First-principles data

compound, method, remark, result
cubic ZnGa2O4(111) deposited on antifluorite K2Te(111), r2SCAN+rVV10, -, work of separation W_sep 1.66 J/m²; shortest interatomic distance across the interface 2.49 Å; interfacial dipole 1.20 eV
Fm-3m Co2MnSi(110) on R-3 TiNb3O6(10-11), r2SCAN+rVV10, this method failed a lab check: work of separation, work of separation W_sep 1.41 J/m²
body-centered cubic Na(110) deposited on tetragonal Mn3Ga(112), r2SCAN+rVV10, -, work of separation W_sep 1.19 J/m²; shortest interatomic distance across the interface 2.83 Å; contact potential difference -1.77 eV
"cubic CoGa(110) deposited on cubic YPd3(110), coincidence cell 3", r2SCAN+rVV10, -, work of separation W_sep 3.29 J/m²; shortest interatomic distance across the interface 2.43 Å; contact potential difference 0.508 eV
tetragonal Sn(100) deposited on monoclinic NbTe2(20-1), r2SCAN+rVV10, -, work of separation W_sep 0.586 J/m²; shortest interatomic distance across the interface 3.28 Å; contact potential difference -0.933 eV
body-centered cubic V(100) deposited on L12 ScRh3(100), r2SCAN+rVV10, -, work of separation W_sep 6.16 J/m²; shortest interatomic distance across the interface 2.38 Å; contact potential difference -0.884 eV
tetragonal MgF2(100) deposited on cubic LaP(100), r2SCAN+rVV10, -, work of separation W_sep 0.451 J/m²; shortest interatomic distance across the interface 2.56 Å; interfacial dipole 0.324 eV
P21/m HfTe3(001) on Fm-3m TiN(100), r2SCAN+rVV10, -, work of separation W_sep 1.16 J/m²; shortest interatomic distance across the interface 2.92 Å; contact potential difference 2.07 eV
R-3c Al2O3(01-12) on Pna21 BeSiN2(010), r2SCAN+rVV10, -, work of separation W_sep 3.45 J/m²; shortest interatomic distance across the interface 1.68 Å; interfacial dipole -1.15 eV
tetragonal Pb2ZrTiO6(110) [perovskite (100)] deposited on monoclinic As2Se3(010), r2SCAN+rVV10, -, work of separation W_sep 0.447 J/m²; shortest interatomic distance across the interface 2.83 Å; interfacial dipole 0.341 eV
tetragonal AlInAs2(100) [zincblende (110)] deposited on cubic Ge(110), r2SCAN+rVV10, -, work of separation W_sep 2.08 J/m²; shortest interatomic distance across the interface 2.45 Å; interfacial dipole -0.220 eV
cubic ZrO2(111) deposited on orthorhombic PtF4(100), r2SCAN+rVV10, -, work of separation W_sep 1.45 J/m²; shortest interatomic distance across the interface 1.99 Å; interfacial dipole -3.64 eV
"hexagonal TaB2(0001) deposited on Fe2P-type Pd2Si(0001), coincidence cell 2", r2SCAN+rVV10, -, work of separation W_sep 4.23 J/m²; shortest interatomic distance across the interface 2.58 Å; contact potential difference 0.386 eV
P-6m2 TaN(10-10) on I-42m Cu2HgSiTe4(001), r2SCAN+rVV10, this method failed a lab check: work of separation, work of separation W_sep 0.622 J/m²
NaCl-type KI(110) deposited on cubic BaSnO3(110), r2SCAN+rVV10, -, work of separation W_sep 0.669 J/m²; shortest interatomic distance across the interface 2.65 Å; interfacial dipole -0.135 eV
monoclinic HfO2(11-1) deposited on cubic BaSe(100), r2SCAN+rVV10, -, work of separation W_sep 0.639 J/m²; shortest interatomic distance across the interface 2.65 Å; interfacial dipole 0.762 eV